Computed values

When Ag$_5$Cu$_3$ intermetallic (P4mm) is calculated with HSE06, the density of states within about 0.4 eV of the Fermi energy is 0.240 states/eV per atom. We ran r2SCAN+rVV10 on Ni$_2$Se$_3$S (C2/m) (remark: doubtful: it includes the strain energy of another functional's geometry) and found that its formation energy from the elements is -0.36 eV atom⁻¹. We ran HISS on the (101) surface of Tl2MnCl2Br4 (I4/mmm) (5.7 Å film) and found that its E$_{vac}$ − E$_{VBM}$ is 7.69 eV. We ran r2SCAN+D3(BJ) on the (100) surface of ScAgSe2 (P212121) (4.0 Å film) and found that its electron affinity (EA) is 3.94 eV. When the (11$\bar{2}$0) surface of rubidium lithium rhodium fluoride (RbLiRhF$_6$) (P312) (10.5-Å-thick slab) is calculated with HSE06, the E$_{vac}$ − E$_{VBM}$ is 7.70 eV. We ran HISS+SOC on an isolated sheet of copper hafnium selenide (Cu$_2$HfSe$_3$) (P2$_1$/m) (thickness 1 layer) and found that its computed smallest valence-to-conduction band gap at the same k-point is 1.439 eV and its directionally averaged hole effective mass (harmonic mean) is 0.497 m_e. We ran vdW-DF on a neutral native zinc interstitial in strontium zinc germanide (Sr$_4$Zn$_3$Ge) (Pmm2) (32-site supercell) and found that its density of states within about 0.4 eV of the Fermi energy is 0.695 states/eV per atom. When Fe substituting for Co in W2IrCo (P4/mmm) (1 in 8) is calculated with PBEsol, the density of states within about 0.4 eV of the Fermi energy is 0.642 states/eV per atom. When Cu$_2$ZrTeS$_2$ (C2/m) is calculated with r2SCAN, the average distance from Te to its 3 nearest neighbors is 2.712 Å and the average distance from S to its 3 nearest neighbors is 2.397 Å. We ran r2SCAN+rVV10 on antimony on the sulfur site (next to 1 Nb and 2 Ta) in tantalum niobium tungsten sulfide (TaNb$_2$WS$_8$) (Pmm2) (1/16 substitution) and found that its density of states within about 0.4 eV of the Fermi energy is 0.485 states/eV per atom. We ran r2SCAN on a neutral missing titanium atom (3-fold site) in Ti$_4$SnN$_2$O (P$\bar{6}$m2) (pure-element reservoirs, 32-atom supercell) and found that its formation energy E$_f$ is 1.86 eV. When Mg$_{12}$RhIn$_3$ intermetallic (P4/mmm) is calculated with r2SCAN+D3(BJ), the density of states within about 0.4 eV of the Fermi energy is 0.407 states/eV per atom.